compound & symmetry & case & functional & remark & result \\
\hline
Cd2ZnTe3 & Cmc21 & +2% biaxial strain in the (010) plane & GGA-PBEsol & - & mean electron mass 0.06 m_e \\
GeSSe & Cc, monoclinic & -3% axial strain in the [001] direction & GGA-PBE & - & energy relative to the unstrained cell 3.098 meV/atom; uniaxial stress, positive in tension -1.092 GPa \\
Pb2SSe & - & sheet, -0.75% biaxial strain in its plane & PBE0@PBE & doubtful & ionization energy 4.79 eV \\
HfTaNbSi6 & P2 & - & MACE-MPA-0 (machine-learned potential) & - & volume 15.1 Å³/atom \\
GaP & R$\bar{3}$m, rhombohedral & - & GGA-PBE & - & energy relative to the Pa-3 structure -36.76 meV/atom \\
Au$_3$Pd$_4$Sn$_2$ & P$\bar{3}$m1, trigonal & - & PET-OMat-S (machine-learned potential) & - & energy of formation -0.05 eV/atom \\
Zn$_2$SnGeO$_6$ & R3, rhombohedral & - & rigid-ion Morse (force field) & - & volume 10.4 Å³/atom \\
Zr$_3$MnO$_8$ & Fmm2, orthorhombic & - & PBE+U & - & net moment 0.00 μB/atom \\
WMoS$_2$Te$_2$ & P$\bar{6}$m2, hexagonal & - & PBE+D3(BJ) & - & volume 20.4 Å³/atom \\
Y$_2$Sc$_2$InN$_5$ & I4/mmm, tetragonal & - & PET-OMAD-S (machine-learned potential) & - & volume 12.8 Å³/atom \\
Ni$_3$SO$_6$ & R3, rhombohedral & opposite spins on successive (10$\bar{1}$0) layers & GGA-PBE & - & largest spin moment on one atom 1.425 μB; energy relative to the ferromagnetic start -30.91 meV per Ni atom \\
ordered Mo$_{0.25}$W$_{0.75}$Te$_2$ & Imm2, orthorhombic & - & rev-vdW-DF2 & - & lowest optical phonon at the zone centre (negative if imaginary) 18.85 cm⁻¹ \\
Cu2SiO4 & I41/amd & +2.4% biaxial strain in the (001) plane & GGA-PBE & - & net moment 0.27 μB/atom \\
C14 HfAl$_2$ & - & (0001) in-plane biaxial strain of +1.6% & GGA-PBEsol & - & density of states within about 0.4 eV of the Fermi level 0.382 states/eV per atom; energy relative to the unstrained cell 7.255 meV/atom; mean in-plane stress, positive in tension 4.209 GPa \\
ZrSi$_2$O$_6$ & C222, orthorhombic & +2% strain along the [100] axis, no transverse cell relaxation & GGA-PBE & - & mean electron mass 0.65 m_e \\
SrNbO$_3$ & Pm$\bar{3}$m, cubic & lattice parameters set to SrTiO$_3$ values & LDA & - & mean distance to the nearest neighbour 2.091 Å; mean distance from the Nb site to its 6 nearest neighbours 1.931 Å \\